## Na2CeCu2Se4 (C2/m)
r2SCAN shifted to the HSE06 gap results
calculated E_onset − E_g: 0.15 eV
threshold energy for direct absorption of 10 per micrometer: 1.83 eV
absorption coefficient at 589 nm from direct transitions: 15 per μm
ideal solar cell efficiency for a 0.5 μm thick absorber with direct absorption only: 25.4 %